Simulation summary

compound  system  theory  remark  result
amorphous HfO2 with 6.7 OH/nm²  tetrakis(dimethylamido)hafnium adsorbed on a full inhibitor layer of p-toluidine (bound by toluidine + OH* → C7H8N* + H2O; 4.2 per nm²), less one molecule per cell,, 1.19 nm² supercell, gas pressure 10 Pa  transition-state theory on rev-vdW-DF2//r²SCAN+rVV10  not checked against measurements; one patch of a glass that a learned potential made; with estimated vibrations  log10(equilibrium coverage) of the molecularly adsorbed species at 250 °C, as a fraction of sites and with reactions neglected -9.1
amorphous SiO2 with 4.1 OH/nm²  reaction O-[C3H9Si]* + Ru(EtCp)(NC4H4) → O-Ru(NC4H4)* + [C3H9Si]EtCp (Ru(EtCp)(NC4H4) = (ethylcyclopentadienyl)(pyrrolyl)ruthenium) at a full inhibitor layer of (dimethylamino)trimethylsilane (bound by SiMe3(NMe2) + H* → SiC3H9* + C2H7N; 2.8 per nm²), cell footprint 1.45 nm²  optB88-vdW//r²SCAN+rVV10  not checked against measurements; from a constrained structure, not a true saddle; one patch of a glass that a learned potential made; the slab has a lower form  transition-state energy relative to the separated reactants 3.70 eV; activation barrier from the adsorbed state 4.56 eV
clean Ru(0001) surface  tris(tert-butoxy)(hydroxy)silane adsorbed on a full inhibitor layer of aniline (bound by aniline → C6H6N* + ½ H2; 1.9 per nm²), cell footprint 1.57 nm²  rev-vdW-DF2//r²SCAN+rVV10  not checked against measurements  energy of molecular adsorption, with negative values meaning bound -1.37 eV
clean W(110) surface  reaction CH3S* + H2O → MeSH + OH* at a full inhibitor layer of methanethiol (bound by MeSH → CH3S* + ½ H2; 8.1 per nm²), cell footprint 1.48 nm²  r²SCAN+rVV10  this method missed its lab check on layers' densities and losses  overall energy change from isolated reactants to isolated products (with annealing of the surface) 0.55 eV
bare (100) face of TiN  reaction C5H13O2Si* + H2O → C5H14O3Si + H* at a full inhibitor layer of trimethoxy(propyl)silane (bound by Si(nPr)(OMe)3 → SiC5H13O2* + CH3O*; 1.7 per nm²), cell footprint 1.78 nm²  optB88-vdW//r²SCAN+rVV10  r2SCAN+rVV10 missed its lab check on layers' densities and losses; other bonds change too  activation barrier from the adsorbed state 1.52 eV; transition-state energy relative to the separated reactants 0.97 eV; reaction energy from the separated reactants to the separated products 1.36 eV